## cubic IrNbTaTi (space group #216), -0.5% biaxial strain in the (001) plane
HSE results
near-Fermi-level density of states (DOS, window half-width ≈ 0.2 eV): 0.650 states/eV per atom
mean Fermi speed: 4.242 10⁵ m/s
strain energy: 1.117 meV per atom
mean biaxial stress (tension positive): -2.210 GPa

## hexagonal CuGaMn (space group #194), +2.4% biaxial strain in the (11-20) plane
r²SCAN results
near-Fermi-level density of states (DOS, window half-width ≈ 0.2 eV): 0.488 states/eV per atom
electron spin polarization in an energy window around EF: -53.89 %
largest local spin magnetic moment μ_spin: 3.906 μB
strain energy: 9.437 meV per atom
mean biaxial stress (tension positive): 4.112 GPa

## cubic Nb3Sn, +1.6% uniaxial strain along [001], other dimensions held
r²SCAN-L results
near-Fermi-level density of states (DOS, window half-width ≈ 0.2 eV): 1.370 states/eV per atom

## tetragonal AgGaZr4 (space group #97), -2.4% uniaxial strain along [100], other dimensions held
HSE results
near-Fermi-level density of states (DOS, window half-width ≈ 0.2 eV): 0.759 states/eV per atom

## CdGaBiSe (space group R3m)
DFT-LDA results
near-Fermi-level density of states (DOS, window half-width ≈ 0.2 eV): 0.027 states/eV per atom
shear modulus (VRH average): 21.65 GPa
aggregate Young's modulus Y (VRH): 56.82 GPa
elastic constant C11: 84.25 GPa
elastic constant C12: 35.36 GPa
elastic constant C13: 29.90 GPa

## AlLaPtAu (space group R3m)
revTPSS results
near-Fermi-level density of states (DOS, window half-width ≈ 0.2 eV): 0.554 states/eV per atom
mean Fermi speed: 5.803 10⁵ m/s

## tetragonal CuGa2Ru (space group #123), on the lattice of RuIrGa2
GAM results
near-Fermi-level density of states (DOS, window half-width ≈ 0.2 eV): 0.456 states/eV per atom
mean Fermi speed: 5.629 10⁵ m/s

## TaNbRuN3 (space group Amm2)
vdW-DF-cx results
near-Fermi-level density of states (DOS, window half-width ≈ 0.2 eV): 0.358 states/eV per atom

## trigonal AgNi2Sn2 (space group #156)
DFT-LDA results
near-Fermi-level density of states (DOS, window half-width ≈ 0.2 eV): 0.365 states/eV per atom

## tetragonal Au4Sc (space group #87)
optPBE-vdW results
near-Fermi-level density of states (DOS, window half-width ≈ 0.2 eV): 0.300 states/eV per atom

## orthorhombic MgZr3 (space group #47)
optB86b-vdW results
near-Fermi-level density of states (DOS, window half-width ≈ 0.2 eV): 1.050 states/eV per atom

## D022 TaPd3 (space group I4/mmm), +3% biaxial strain in the (001) plane, other dimensions held
r²SCAN results
near-Fermi-level density of states (DOS, window half-width ≈ 0.2 eV): 0.372 states/eV per atom
mean Fermi speed: 5.254 10⁵ m/s
strain energy: 40.19 meV per atom
mean biaxial stress (tension positive): 13.00 GPa

## orthorhombic AgBa6Pt (space group #38), on the lattice of Ca6PtAg
DFT-LDA results
near-Fermi-level density of states (DOS, window half-width ≈ 0.2 eV): 0.897 states/eV per atom

## TaVCrRu (space group P4mm)
HSEsol results
near-Fermi-level density of states (DOS, window half-width ≈ 0.2 eV): 0.227 states/eV per atom
mean Fermi speed: 4.930 10⁵ m/s

## rhombohedral Nb3Ti2 (space group #166)
HSE results
near-Fermi-level density of states (DOS, window half-width ≈ 0.2 eV): 1.112 states/eV per atom

## Zr2VFe3 (space group R-3m), at 12 GPa
GGA-PBEsol results
near-Fermi-level density of states (DOS, window half-width ≈ 0.2 eV): 0.944 states/eV per atom
electron spin polarization in an energy window around EF: -21.40 %
largest local spin magnetic moment μ_spin: 0.660 μB